crystal, method, "Ti–Br distance in the transition state, breaking bond [Å]", "ν_imag of the transition state (magnitude, slab frozen) [1/cm]", net Bader charge of the adsorbate at the transition state [e], zero-point energy correction to the forward activation energy [eV]
dissociation of adsorbed TiBr3 into adsorbed TiBr2 and adsorbed Br on the Si-terminated (021) surface of C49-TiSi2 (indexed with a < c < b), rev-vdW-DF2, 3.22, 33, -0.26, -0.02